Computed values

Q: What does optB88-vdW give for Nb5Si3 (I4/mcm) (+3% biaxial strain in the (001) plane)?
A: The density of states within about 0.4 eV of the Fermi level is 0.466 states/eV per atom.

Q: What does PBEsol give for Al2NAs (P3m1, #156) (on the lattice of Ga2NAs)?
A: The density of states within about 0.2 eV of the Fermi level is 0.115 states/eV per atom.

Task: estimate the PBEsol result for ScBN2 (R3m, #160).
Answer: density 3.561 g/cm³, mean distance to the nearest neighbour 1.698 Å, lattice constant a 2.969 Å, lattice constant c 15.36 Å and mean distance from the Sc site to its 4 nearest neighbours 2.009 Å

Task: estimate the PBEsol result for TiWO4 (Cmmm, #65) (-1.5% biaxial strain in the (001) plane).
Answer: density of states within about 0.2 eV of the Fermi level 0.588 states/eV per atom, energy relative to the unstrained cell 6.971 meV/atom and mean in-plane stress, positive in tension -6.508 GPa

Task: estimate the PBE result for Pt3Zn3Si2 (Pmmm, #47) (at 8 GPa) (remark: doubtful: the k-mesh, or the interpolation on it, may be too coarse).
Answer: density of states within about 0.2 eV of the Fermi level 0.303 states/eV per atom

Q: What does MACE-MPA-0 (machine-learned potential) give for CdZnS2 (P-4m2) (-1.5% uniaxial strain along [100])?
A: The volume is 22.9 Å³ per atom.

Q: What does PET-OMAD-S+D3(BJ) (machine-learned potential) give for CdZn3O4 (P3m1) (+3% uniaxial strain along [0001])?
A: The energy relative to the unstrained cell is 4.962 meV/atom and the uniaxial stress, positive in tension is 4.386 GPa.

Q: What does r2SCAN give for Fe2V4O9F3 (P1, #1)?
A: The largest spin moment on one atom is 4.090 μB.

Q: What does PBE give for BaSrF4 (P4/mmm, #123)?
A: The volume is 18.7 Å³ per atom.

Q: What does PBE+U give for Fe2Tl14O9 (P3, #143)?
A: The lattice constant a is 9.134 Å and the lattice constant c is 8.172 Å.

Q: What does PBEsol give for V2TaC3 (P-6m2, #187) (on the lattice of TaNb2C3)?
A: The mean distance to the nearest neighbour is 2.107 Å and the mean distance from the V site to its 5 nearest neighbours is 2.145 Å.

Task: estimate the PET-MAD-S 1.6 (machine-learned potential) result for Ga3InSb4 (P3m1).
Answer: energy of formation -0.21 eV per atom